Within HSE06+D3, orthorhombic BiCuSeBr$_{2}$ (space group Pnma, no. 62) is found to have a cell volume per atom of 24.1 Å^3/atom.
tetragonal CaCoOsSi$_{2}$ (space group I-4m2, no. 119) was studied in r²SCAN, where its shear modulus of elasticity equals 78.8 GPa and its Young's modulus E equals 197 GPa.
Within r²SCAN, K2S2O7 (space group Cm) is found to have a formation energy per atom of -1.78 eV per atom. Experimentally, K2S2O7 (C2/c) has a formation enthalpy of -1986.6 kJ/mol (298 K).
Cs2PdIrO4 (space group Amm2) was studied in r²SCAN, where its magnetic moment equals 0.00 μB per atom.